Computed values

BaSr2Mg2Cu2P4 (#164) by DFT-HSE06 → E_form -0.99 eV/atom
Ti4GeO10 (#88) by DFT-r2SCAN → V/N 11.2 A^3/atom
Sr8As2Te5 (#166) by r2SCAN+rVV10 → V/N 36.1 A^3/atom
Sc7Pd39BeAlSn8 (#44), (101) facet by DFT-r2SCAN → E_surf 1.52 J m-2
Hf12O23 (#8) by DD-r2SCANH with spin-orbit coupling → calculated electronic band gap 3.43 eV
Ba8Sc3HfTa4O24 (#221), neutral v(O) by DFT-r2SCAN → net magnetic moment of the vacancy supercell relative to the pristine supercell 0.00 μB
Y2ThNi2 (C2/m), (001) surface, no spin by DFT-r2SCAN → E_surf 0.92 J m-2
cesium tetrathioarsenate (#62) by DFT-HSE06 → calculated electronic band gap 3.47 eV
ZrCoAs (#62), (210) facet by DFT-r2SCAN (remark: on (210), with the saddle 0.29 eV below the gas) → kinetic barrier to dissociative adsorption of NH3 gas with the r2SCAN meta-GGA 0.00 eV
Zn2Al (#139) by DFT-r2SCAN → volumetric mass density 5.81 g/cm³, energy relative to competing phases 37 meV/atom, crystal binding energy relative to isolated atoms 2.14 eV/atom, total density of states (TDOS) at EF 0.28 per eV per atom
CaZrP2 (R-3m), (10-14) surface by PET-MAD → non-dissociative H2O adsorption energy for structures optimised and evaluated with a machine-learning interatomic potential -0.69 eV
Sn2SeS (#26) by optB86b-vdW → volumetric mass density 5.60 g/cm³, energy relative to competing phases 6 meV/atom
MgAl2Se4 (#82) by DFT-HSE06 → calculated electronic band gap 3.78 eV
Ga23Si2As12P11 (#8), (310) facet by DFT-r2SCAN → E_surf 0.81 J m-2
Sr3GeO (#148) by DFT-HSE06 → calculated electronic band gap 0.00 eV
CrTa2O8 (#62) by DFT-r2SCAN → V/N 15.8 A^3/atom
Sc3Nb3Os8Sn2 (#221) by r2SCAN+rVV10 → incompressibility 244 GPa
Mo3O8 (#11) by r2SCAN+U → net magnetic moment μ 0.09 μB per atom
Ti8B16H (#156) by DFT-r2SCAN → net magnetic moment μ 0.00 μB per atom
BaCaPd3PtTl2In2 (Pm), (11-2) surface by DFT-PBEsol → E_surf 0.73 J m-2
Mg4Hf3N7 (#146), neutral v(N) by DFT-r2SCAN → net magnetic moment of the vacancy supercell relative to the pristine supercell 0.00 μB
Cs3Sc8Zr3Se16 (#160) by DFT-PBEsol → shear modulus G 30 GPa, E 77 GPa
WMoO6 (#14), (010) facet by r2SCAN+U (remark: perhaps lowered by a distortion) → E_surf 0.55 J m-2
CrRe2N2 (#57) by DFT-r2SCAN → volumetric mass density 14.31 g/cm³, energy relative to competing phases 124 meV/atom, crystal binding energy relative to isolated atoms 5.91 eV/atom, total density of states (TDOS) at EF 0.29 per eV per atom